1. V3Ru (Fm-3m, no. 225), (110)-oriented surface, 4.2 Å film: PBEsol work function φ 4.65 eV